In the lab, FeO (B1 (NaCl), wüstite, Fm-3m) shows a zone-centre LO phonon of 530 cm⁻¹ (single crystal, 298 K, approximate value, slightly nonstoichiometric FeO1-x). PBEsol+U predicts that FeO [C2/m] has a strongest infrared line of 390 cm-1, a strongest infrared line's intensity of 563 km/mol, a total infrared intensity of 1329 km/mol and a highest polar longitudinal frequency of 621 cm-1.
DFT-r2SCAN predicts that Mg₇Si₈O₂₂(O₂) [C2/m] has a strongest infrared line of 985 cm-1, a strongest infrared line's intensity of 3859 km/mol, a total infrared intensity of 25605 km/mol and a highest polar longitudinal frequency of 1180 cm-1.
DFT-r2SCAN predicts that Au₇P₁₀I [P3̄1m] has a strongest infrared line of 501 cm-1, a strongest infrared line's intensity of 109 km/mol, a total infrared intensity of 353 km/mol and a highest polar longitudinal frequency of 502 cm-1.
r2SCAN+rVV10 and r2SCAN predicts that Rb₂PdI₂Br₄ [I4/mmm] has a strongest infrared line of 62 cm-1, a strongest infrared line's intensity of 634 km/mol, a total infrared intensity of 1080 km/mol and a highest polar longitudinal frequency of 263 cm-1.
r2SCAN and HSE06 predicts that CuP3O9 [Cc] has a strongest infrared line of 1151 cm-1, a strongest infrared line's intensity of 2620 km/mol, a total infrared intensity of 16261 km/mol and a highest polar longitudinal frequency of 1300 cm-1.
DFT-r2SCAN predicts that Cu2MgSiSe2S2 [C2] has a strongest infrared line of 484 cm-1, a strongest infrared line's intensity of 596 km/mol, a total infrared intensity of 2266 km/mol and a highest polar longitudinal frequency of 514 cm-1.
DFT-r2SCAN gives CaAgScS3 [P21/m] a strongest infrared line of 222 cm-1, a strongest infrared line's intensity of 698 km/mol, a total infrared intensity of 3186 km/mol and a highest polar longitudinal frequency of 349 cm-1.
r2SCAN+rVV10 and r2SCAN predicts that ThNI [P4/nmm] has a strongest infrared line of 365 cm-1, a strongest infrared line's intensity of 3008 km/mol, a total infrared intensity of 3555 km/mol and a highest polar longitudinal frequency of 619 cm-1.
r2SCAN and HSE06 predicts that SrCuP₂O₇ [P2₁/c] has a strongest infrared line of 928 cm-1, a strongest infrared line's intensity of 763 km/mol, a total infrared intensity of 7473 km/mol and a highest polar longitudinal frequency of 1213 cm-1.
DFT-r2SCAN gives PtSnS [Pca2₁] a strongest infrared line of 175 cm-1, a strongest infrared line's intensity of 128 km/mol, a total infrared intensity of 686 km/mol and a highest polar longitudinal frequency of 330 cm-1.
r2SCAN+U and HSE06 predicts that Rb₂CoF₄ [I4/mmm] has a strongest infrared line of 224 cm-1, a strongest infrared line's intensity of 335 km/mol, a total infrared intensity of 1226 km/mol and a highest polar longitudinal frequency of 448 cm-1.
DFT-r2SCAN predicts that Zn₄B₆O₁₂Se [I4̄3m] has a strongest infrared line of 874 cm-1, a strongest infrared line's intensity of 12950 km/mol, a total infrared intensity of 20731 km/mol and a highest polar longitudinal frequency of 1138 cm-1.
r2SCAN+rVV10 and PBEsol+U gives AgVP₂S₆ [P2/c] a strongest infrared line of 633 cm-1, a strongest infrared line's intensity of 955 km/mol, a total infrared intensity of 3496 km/mol and a highest polar longitudinal frequency of 653 cm-1.
DFT-r2SCAN predicts that BaHf(BO3)2 [R-3] has a strongest infrared line of 1238 cm-1, a strongest infrared line's intensity of 7122 km/mol, a total infrared intensity of 10432 km/mol and a highest polar longitudinal frequency of 1406 cm-1.
DFT-r2SCAN gives AgGaAl₄S₈ [P4̄2m] a strongest infrared line of 469 cm-1, a strongest infrared line's intensity of 1384 km/mol, a total infrared intensity of 5560 km/mol and a highest polar longitudinal frequency of 515 cm-1.
r2SCAN+U and HSE06 gives Sr₂CoWO₆ [P2₁/c] a strongest infrared line of 607 cm-1, a strongest infrared line's intensity of 1360 km/mol, a total infrared intensity of 10246 km/mol and a highest polar longitudinal frequency of 758 cm-1.